Simulation summary

tetragonal Au1 Cu1 Sn1 [#139]
functional: MACE-MPA-0 (machine-learned potential)
formation energy from the elements: -0.09 eV per atom

trigonal Al2 La3 O9 Ti1 [#164]
functional: MACE-MPA-0 (machine-learned potential)
single-crystal elastic constant C44: 97.74 GPa
VRH Poisson's ratio: 0.273
longitudinal sound speed in the polycrystalline material: 7.249 km s⁻¹
shear sound speed (polycrystalline): 4.048 km s⁻¹
θD from the mean sound velocity: 594.8 K